Calculated properties

Within PBEsol, Fe5As [Cmmm] (remark: without LO-TO splitting) is found to have a top optical phonon of 317 cm⁻¹.

Within LDA, VAu [Pmma] (remark: without LO-TO splitting) is found to have a top optical phonon of 255 cm⁻¹.

Within PBEsol, GaB2As3 [P3m1] (in the unit cell of GaB2P3) (remark: without LO-TO splitting) is found to have a top optical phonon of 756 cm⁻¹.

NaBaTi2O6 [P4/mmm] was studied in SevenNet-0 (machine-learned potential) (remark: without LO-TO splitting), where its top optical phonon equals 690 cm⁻¹.